Computed values

[HSE06] monoclinic HfO2 (space group #14), yttrium-copper pair (Y_Hf–Cu_i), charge +1, spin 1/2, about C1 symmetry, nucleus: O with 1 Cu at 1.90 Å, 2 Hf at 2.13 to 2.14 Å and 1 Y at 2.30 Å, 1.9 Å from the atom with the most spin (remark: the sign means little, as η is near 1): C_Q(¹⁷O) = -3.92 MHz, asymmetry parameter η = 0.94
[r²SCAN on HSE06 geometries] sapphire (Al2O3), fluorine-magnesium pair (F_O–Mg_Al), charge +1, spin 1/2, about C1 symmetry, nucleus: O with 3 Al at 1.88 to 2.08 Å and 1 Mg at 2.22 Å, with the most spin (remark: HSE06, which gave the structure, may spread the hole too far): C_Q(¹⁷O) = -8.95 MHz, Voronoi spin population of the atom = 0.560 electrons